Calculated properties

When LiLuSeTe [P3m1] is calculated with PBEsol, the static dielectric constant is 12.8.

When spinel Ti2MgO4 (+2% strain along [001], no Poisson relaxation) is calculated with PBEsol, the density of states within about 0.4 eV of the Fermi level is 0.592 states/eV per atom, the energy relative to the unstrained cell is 3.256 meV/atom and the uniaxial stress, positive in tension is 4.821 GPa.

We ran r2SCAN on trigonal Zn3MgS3Te [P3m1] and found that its lowest optical phonon at the zone centre (negative if imaginary) is 36.96 cm⁻¹, its mean lattice thermal conductivity at 300 K is 7.262 W/(m K), its lattice thermal conductivity across the c axis at 300 K is 8.180 W/(m K), its lattice thermal conductivity along the c axis at 300 K is 5.426 W/(m K) and its mean lattice thermal conductivity at 300 K with a single isotope of each element is 7.541 W/(m K).

When Cu2BeSiS3Se [Cm] is calculated with PET-MAD-S 1.6+D3(BJ) (machine-learned potential), the bulk modulus is 89 GPa.

We ran r2SCAN+rVV10 on rhombohedral Pd3Ca2As [R-3m] and found that its calculated band gap is 0.00 eV.

We ran LDA on zincblende CoN (-4.5% strain along [110], no Poisson relaxation) and found that its lowest optical phonon at the zone centre (negative if imaginary) is 702.1 cm⁻¹.

When tetragonal ordered Zr0.5Ti1.5Ge [I4mm] is calculated with HSE06, the calculated band gap is 0.00 eV.

When trigonal InSiTe3 [P-31m] (-2.4% strain along [1-100], no Poisson relaxation) is calculated with MACE-MPA-0+D3(BJ) (machine-learned potential), the lowest optical phonon at the zone centre (negative if imaginary) is 31.45 cm⁻¹.

We ran HSE06+BSE on monoclinic YO2 [C2/m] and found that its binding energy of the lowest direct exciton is 1.886 eV, its energy of the lowest bright exciton is 3.960 eV and its refractive index at 589 nm with excitons is 2.017.

We ran r2SCAN on monoclinic Al2Ag2Se3Te [C2] ((001) plane strained biaxially by -2%) and found that its lattice constant a is 12.39 Å, its lattice constant b is 5.921 Å, its lattice constant c is 6.285 Å, its density is 5.144 g/cm³, its mean distance to the nearest neighbour is 2.483 Å and its shortest distance from Al to its first shell of neighbours is 2.388 Å.

We ran r2SCAN+SOC on hexagonal V3Te4 [P6_3/m] and found that its formation energy is -0.33 eV per atom.

When cubic Cr3V [Fm-3m] is calculated with WC, the density of states within about 0.2 eV of the Fermi level is 0.547 states/eV per atom and the mean Fermi velocity is 5.156 10⁵ m/s.